Simulation summary

DFT (r2SCAN) run on Pt4Ge5 (space group #116) finished: cell volume per atom = 18 Å3/atom